{"formula": "Ta(110) with 4.9 Cl/nm² on the terrace", "case": "etch step *TaOCl + *Cl → TaOCl2(g) (the Ta is an adatom, and takes Cl from the terrace), lateral cell area of 1.23 nm²", "xc": "rev-vdW-DF2//r2SCAN+rVV10", "remark": "not checked against measurements; the open-shell product is less sure", "overall reaction energy to the desorbed products [eV]": 4.78, "ΔE_des of the gaseous product [eV]": 4.35}
{"formula": "wurtzite GaN", "sg": "P63mc", "case": "interstitial Fe, charge +1, 3 unpaired electrons, no free-carrier scattering, averaged over directions", "xc": "PBEsol (partly with r2SCAN force constants) + T-matrix and Boltzmann transport", "remark": "the same calculation in r2SCAN missed its lab check on dopants that give free carriers; the defect's scattering is probably a little low; leaves out scattering by the defect's spin or reorientation", "defect concentration for a 10% reduction in lattice thermal conductivity at 300 K [cm⁻³]": 3.9e+18, "defect concentration for a 50% reduction in lattice thermal conductivity at 300 K [cm⁻³]": 5.4e+19}
{"formula": "product complex of the gas-phase abstraction Ru(CH2CHCHCH2)(PhEt) + O → Ru(cyclo[C(CHCH3)CHCHCHCHCH])(CH2CHCHCH2) + OH", "case": "triplet; PhEt: ethylbenzene", "xc": "PBE0-D3(BJ)//ωB97X-D3(BJ)", "remark": "not checked against measurements", "ΔH(298 K) relative to separated reactants [kJ/mol]": -253.9}
{"formula": "AlN (aluminum nitride)", "case": "point defect C_Al, Cs-symmetric defect, net charge +2", "xc": "PBEsol at r2SCAN's lattice", "mean separation of the defect's carbon atom from 3 neighbouring nitrogen atoms [angstrom]": 1.414}
{"formula": "amorphous InGaZnO_x (In/Ga/Zn molar ratio 1/1/4)", "case": "O atom (of those within 4 Å) whose 1s level changes most at an O vacancy holding one H (charge +1)", "xc": "r2SCAN ΔSCF", "remark": "not checked against measurements; a learned potential made the glass; without the cell's charged background, about 0.2 eV higher per unit of positive charge; some sites include a lasting rearrangement of the glass", "average O 1s chemical shift from the mean oxygen binding energy in the defect-free film (18 sites) [eV]": 0.28, "shift in O 1s core-electron binding energy (ΔCEBE) from the O average of the film without defects, minimum of 18 sites [eV]": -0.80, "XPS binding-energy shift of O 1s from the oxygen average in the defect-free film (highest value among 18 sites) [eV]": 0.91, "O 1s core-level binding energy shift relative to the O average in the defect-free film, averaged over the 4 sites bonded to 1 Ga and 3 Zn [eV]": 0.26, "O 1s core-level binding energy shift relative to the O average in the defect-free film, averaged over the 4 sites bonded to 2 In and 2 Zn [eV]": 0.56}
{"formula": "H₂O on the (001) face of Al/Cu-terminated η2-CuAl in the b < c < a setting", "xc": "RPBE//rev-vdW-DF2", "remark": "the same calculation in rev-vdW-DF2 missed its lab check on binding energies", "harmonic free energy of adsorption at 10 Pa and 200 °C [eV]": 0.70, "harmonic free energy of adsorption at 10 Pa and 300 °C [eV]": 0.92, "harmonic free energy of adsorption at 10 Pa and 400 °C [eV]": 1.14}
{"formula": "amorphous-phase Zr₂Al₂O₇", "case": "one Kr atom, lowest-energy solute site in one amorphous cell, centred 1.76 Å from the nearest atom of the solute-free host, minimum solute–host separation r(Kr–O) = 2.67 Å", "xc": "r2SCAN on r2SCAN+rVV10 geometries", "remark": "not checked against measurements; a learned potential made the glass; bonds of the glass change", "binding energy of the dissolved species in the host (free gas as zero, negative if bound) [eV]": 4.19}
{"formula": "TiSi (titanium monosilicide)", "sg": "Pnma, No. 62", "case": "one S atom captured by the Si monovacancy, S coordinated by 7 Ti and 2 Si, vacancy formation energy included, S referenced to S₂ gas and removed Si to elemental Si", "xc": "r2SCAN+rVV10 on rescaled r2SCAN geometries", "remark": "not checked against measurements", "dissolution energy neglecting zero-point vibrations [eV]": -0.46, "energy of dissolution (r2SCAN ZPVE included) [eV]": -0.43}
{"formula": "amorphous InGaZnO_x (In/Ga/Zn molar ratio 5/1/6)", "case": "O atom (neighbours Ga at 1.86 Å (which has 3 O), Zn at 1.96 Å (4 O), Zn at 2.02 Å (5 O), Zn at 2.03 Å (5 O); 2.9 Å from the defect) at an O vacancy (charge 0; the missing O was bonded to 1 In, 1 Ga and 2 Zn; nearest metals Ga at 1.4 Å, Zn at 1.6 Å, Zn at 1.7 Å, In at 2.7 Å and Zn at 3.3 Å)", "xc": "r2SCAN with half a core hole", "remark": "such values missed their lab check; a learned potential made the glass", "O K-edge NEXAFS onset shift referenced to the same atom without the defect [eV]": -0.73, "shift in the center of gravity of the O K-edge absorption relative to the same atom without the defect [eV]": 0.03}
{"formula": "indium aluminum arsenide (InAl₃As₄)", "sg": "P4̄3m, No. 215", "case": "point defect W_In, ordered compound, μ_i set to the pure elements", "xc": "rev-vdW-DF2 with HSE06 band edges", "remark": "not checked against measurements", "midgap formation energy [eV]": 3.47, "most stable charge state with the Fermi level at midgap [e]": 1}
{"formula": "α-AlF₃(011̄2), five-coordinated site", "case": "ligand transfer F* + SOCl2 → Cl* + SOFCl, which hands Cl to a top Al atom (originally bonded to 5 F), lateral cell area of 1.92 nm²", "xc": "RPBE//r2SCAN+rVV10", "remark": "r2SCAN+rVV10 missed its lab check on barriers; a higher saddle may lie on the way; a lower path may exist; the barrier may be largely the molecule's release from another site; the ligand ends on another atom", "overall energy barrier, desorption included (largest energy rise from any state to any later state) [eV]": 1.42}
{"formula": "W on Hf's site near the interface of amorphous HfO2 on amorphous SiO2", "case": "0.3 Å into the amorphous HfO2 from interface 2, at a site bonded to 7 O", "xc": "TASK", "remark": "one site in one model; includes a wider rearrangement of the stack; not converged with the cell's size; the same calculation in HSE06 missed its lab check", "U_eff (q = -1) [eV]": -1.04, "U_eff (q = -2) [eV]": 0.85, "U_eff (q = -3) [eV]": 1.00}
{"formula": "I atom adsorbed on Ru–Si-terminated CsCl-structured RuSi(110) bearing 12.3 O/nm²", "case": "simulation cell of 0.97 nm² in the surface plane", "xc": "rev-vdW-DF2", "remark": "the surface itself rearranges; the layer rearranges into a lower form than its reference; the layer has a lower arrangement that the search missed; the search may have missed a lower arrangement of the layer; may include a further rebuilding of the surface", "q_Bader(ads) [e]": -0.19, "ΔΦ_ads [eV]": -0.11, "wavenumber of the stiffest harmonic adsorbate mode [1/cm]": 101}
{"formula": "monoclinic zirconia", "case": "Al_Zr–N_O, net charge +1, electron spin 1/2, host O site with 3 bonds to Zr averaging 2.09 Å, symmetry close to C1", "xc": "PBEsol on HSE06 geometries", "remark": "this charge is never the stable one", "total spin-up minus spin-down population of the Al atoms [electrons]": 0.00, "total spin-up minus spin-down population of the N atoms [electrons]": 0.72, "total spin-up minus spin-down population of the O atoms [electrons]": 0.27, "total spin-up minus spin-down population of the Zr atoms [electrons]": 0.01}
{"formula": "gas-phase oxygen transfer Rh(acac)(cod) + N2O → RhO(acac)(cod) + N2", "case": "acac: acetylacetonate, cod: 1,5-cyclooctadiene", "xc": "PBE0-D3(BJ)//ωB97X-D3(BJ)", "remark": "the same calculation in ωB97M-V missed its lab check on transition metals' reaction enthalpies", "H(products) − H(reactants) at 298 K [kJ/mol]": 56.6}
{"formula": "amorphous InGaZnO_x (In/Ga/Zn molar ratio 1/4/1)", "case": "Ga atom (bonded to 6 O at 1.89 to 2.24 Å), defect-free, melt-quenched sample 8", "xc": "r2SCAN with semicore states", "remark": "such values missed their lab check; a learned potential made the glass", "⁷¹Ga quadrupolar coupling constant C_Q [MHz]": -20.8}
{"formula": "XeF₂ + clean bixbyite In₂O₃(111) system", "case": "coverage 0.56 per nm², reacted: split into XeF (on O) and F (on In), 1 Xe-F bond opened", "xc": "ωB97M-V//r2SCAN+rVV10", "remark": "not checked against measurements; other products may be lower", "adsorption energy of the reacted state relative to the gas-phase molecule (negative if exothermic) [eV]": -2.11}
{"formula": "pristine Ge(100) in the p(2×2) asymmetric-dimer structure", "case": "band of the antisymmetric N-C stretch of CH3 bonded to N (mixed with the rock of CH3 bonded to N; the lower in wavenumber of 2 such; one mode per cell) at the reacting site after the step Hf(NMe2)4 → Hf(NMe2)3* + NMe2*, lateral cell size 1.3 nm²", "xc": "r2SCAN+rVV10", "remark": "not checked against measurements; the product may have lower forms", "IR intensity per cell with the field normal to the surface [km/mol]": 1.7}
{"formula": "grain-boundary diffusion of Hf along the Σ11 (113)[11̄0] symmetric tilt boundary of fcc Rh", "xc": "RPBE", "remark": "the same calculation in r2SCAN missed its lab check", "E_a along [11̄0], with any defect formation energy included [eV]": 2.26, "E_a along [332̄], with any defect formation energy included [eV]": 2.99, "activation energy in the easiest direction minus the bulk value [eV]": -1.02, "lowest grain-boundary diffusion activation energy relative to bulk, including the segregation energy [eV]": -1.25}
{"formula": "(101)-oriented alpha-cristobalite SiO₂ with 4.9 Q3 Si-OH surface sites per nm²", "case": "band of the bend of OH bonded to La and Si (the 3rd highest in wavenumber of 3 such; one mode per cell) at the reacting site after the step La-O-H* + HfCl4 → La-O-HfCl3* + HCl (earlier: LaCp3 binds at O-H and loses Cp as CpH, then H2O replaces the grafted group's Cp with OH, releasing CpH (twice)), lateral cell size 1.6 nm²", "xc": "r2SCAN+rVV10", "remark": "such values missed their lab check in r2SCAN+rVV10; the product may have lower forms", "harmonic wavenumber [1/cm]": 787, "ω_harm (D in place of H) [1/cm]": 567}
{"formula": "N₂H₄ on (211)-oriented iridium with a preadsorbed MeCp density of 1.6 × 10¹⁴ cm⁻²", "case": "simulation cell of 1.82 nm² in the surface plane", "xc": "RPBE//rev-vdW-DF2", "remark": "the same calculation in rev-vdW-DF2 missed its lab check on clean surfaces; the clean surface's cell may differ in width", "change in adsorbate binding energy from the clean surface (positive = weakened, negative = strengthened) [eV]": 0.50}
{"formula": "amorphous Ga-Zn oxide (Ga:Zn = 1:2)", "case": "O atom (bonded to 1 Ga and 2 Zn at 1.88 to 1.94 Å), defect-free, quenched sample 7", "xc": "LAK on r2SCAN geometries", "remark": "such values missed their lab check; a learned potential made the glass; the sign means little, as η is near 1", "NQCC C_Q for ¹⁷O [MHz]": -3.11}
{"formula": "gas-phase dissociative ionization e⁻ + Cr(CO)4(CNMe) → Cr(CO)3(CNMe)⁺ + CO + 2 e⁻", "case": "CNMe: methyl isocyanide", "xc": "r2SCAN-D4//ωB97X-D3(BJ)", "remark": "a ground state's spin is unsure", "thermochemical reaction threshold ΔE(0 K) [eV]": 8.67}
{"formula": "Janus MoSSe homobilayer with atomic sequence S-Mo-Se-Se-Mo-S and stacking sequence AbA BcB from bottom to top", "case": "at 1 GPa vertical pressure, sites listed from the bottom up, capitals for anions", "xc": "optB86b-vdW", "remark": "not checked against measurements", "vacuum-aligned VBM (upper-side vacuum) [eV]": -6.006, "conduction band edge E_c relative to the vacuum level on the upper side [eV]": -4.760}
{"formula": "Ni2Al3", "sg": "P-3m1", "case": "I trapped at a vacancy of Al, the lowest of the inequivalent Al sites, I next to 5 Ni and 6 Al", "xc": "r²SCAN", "remark": "not checked against measurements; the lowest interstitial has a host atom off its site, which may take a high barrier to reach; in the undisturbed crystal it would dissolve less, bind to vacancies much more strongly and perhaps move faster; includes the vacancy's move to another kind of site", "ZPE-uncorrected E_bind(I_i–vacancy) with attraction taken as positive [eV]": 4.21, "ZPE-corrected binding energy of interstitial iodine to the vacancy (positive for attraction) [eV]": 4.21}
{"formula": "surface reaction CH₃CH(CH₃)O_ads → CH₃CHCH₃_ads + O_ads on TiN(100), N/Ti termination", "xc": "rev-vdW-DF2", "C-O separation at the saddle point for the dissociating bond [angstrom]": 2.30, "magnitude of the imaginary vibrational wavenumber at the saddle point, slab kept rigid [1/cm]": 277, "Bader charge on the adsorbate in the transition state (net) [e]": -0.76, "ΔE_ZPE‡ for the forward reaction [eV]": -0.13}
{"formula": "ZnSe (zinc selenide)", "case": "point defect Sn_Zn, total spin moment of 1 μB in the +1 charge state and 0 μB in the 0 charge state", "xc": "HISS", "mass-weighted atomic displacement between the relaxed +1 and 0 charge states [amu^½ Å]": 3.10, "maximum atomic displacement between charge states +1 and 0 [angstrom]": 0.16}
{"formula": "α-phase Al₂O₃(0001), bare before modification, O replaced by 2 F, 0.7 per nm²", "case": "recoil ejection of AlF from the surface, Al at z_top − 1.63 Å (z_top = highest atom), AlF kicked as one unit along the outward normal, bonded to the surface via 2 Al-O and 1 Al-F, A = 1.37 nm², T = 0 K", "xc": "r²SCAN", "remark": "not checked against measurements", "energy required to fully detach neutral AlF without re-optimisation of either fragment [eV]": 10.74}
{"formula": "HF/HCl attack on the Si–O bond of Si(NH₂)₂(OH)–OSiH₃ (SiON cluster model) in water", "case": "3 extra explicit H2O, [preassociated etchant] = 1 M, associative mechanism", "xc": "ωB97M-V/SMD//B3LYP-D4", "remark": "this method missed its lab check; probably overstates the barrier, as another protonated group would leave first; another path, with a much lower barrier, may be taken instead", "gas-phase electronic energy component of the Gibbs free energy of activation at 25 °C [kJ/mol]": 42.2, "continuum solvation term of the activation Gibbs energy ΔG‡ at 25 °C [kJ/mol]": -10.9, "vibrational zero-point term in the activation Gibbs energy at T = 25 °C [kJ/mol]": -3.1, "thermal enthalpy part of the Gibbs energy barrier at 25 °C [kJ/mol]": -1.8, "entropy term (-TΔS) of the free energy barrier at 25 °C [kJ/mol]": 3.0}
{"formula": "amorphous In-Ga-Zn oxide (In:Ga:Zn = 4:1:1)", "case": "O atom (neighbours In at 2.14 Å (which has 5 O), In at 2.20 Å (6 O), In at 2.26 Å (6 O), In at 2.27 Å (5 O); 3.6 Å from the defect) at an O vacancy (charge +2; the missing O was bonded to 3 In; nearest metals In at 2.3 Å, In at 2.4 Å, In at 2.8 Å, In at 3.6 Å and In at 3.6 Å)", "xc": "LAK on r2SCAN geometries", "remark": "such values missed their lab check; a learned potential made the glass; includes a lasting rearrangement of the glass", "NQCC C_Q for ¹⁷O [MHz]": -1.49, "asymmetry parameter of the nuclear quadrupole interaction": 0.54}
{"formula": "Cu (copper)", "sg": "Fm3̄m, No. 225", "case": "2D triangular Cu clusters (N = 15 atoms) adsorbed on the (111) facet, 6×6 cell, unreconstructed, 1 ML high in bulk stacking, all A-step edges (square microfacets) vs. all B-step edges (triangular microfacets)", "xc": "r2SCAN+rVV10 on rescaled PBEsol geometries", "remark": "not checked against measurements; includes the corners and the periodic images", "energy of the A-step island relative to the B-step island [meV]": 130, "island energy difference ΔE (A-type minus B-type steps) normalized by the perimeter in atomic spacings [meV]": 7.9}
{"formula": "HfO₂ (hafnium oxide)", "sg": "Pca2₁, No. 29", "case": "Mg_Hf–Hᵢ, charge 0, spin 1/2, about C1 symmetry, nucleus: H with 1 O at 0.98 Å, 1 Mg at 2.16 Å and 1 Hf at 2.52 Å, part of the defect, 2.99 Å from the atom with the most spin", "xc": "PBEsol on HSE06 geometries", "remark": "this charge is never the stable one; the electron may be partly the host's own", "¹H isotropic hyperfine coupling constant [MHz]": -0.29, "¹H anisotropic hyperfine constant b (A∥ = a + 2b) [MHz]": 1.76, "site spin magnetisation (Voronoi-cell integration) [electrons]": 0.000}